DFT results

ζ-Cu10Sn3 (space group P63/m), Au substituting for Cu (AuCu) (site 2 of 4), 1 in 20 by PBEsol => substitution energy 0.0 eV
cubic MgCe (110) surface (space group Pm-3m), 8.0 Å film by r2SCAN (remark: doubtful: the cell isn't fully relaxed) => work function 3.3 eV
monoclinic Y2LuScO6 (space group P21/c) by SevenNet-l3i5+D3(BJ) (machine-learned potential) => volume 13 Å³ per atom
B2 RuAl (space group Pm-3m), Nb substituting for Ru, 1 in 16 by HSE06 => density of states within about 0.4 eV of the Fermi level 0.392 states/eV per atom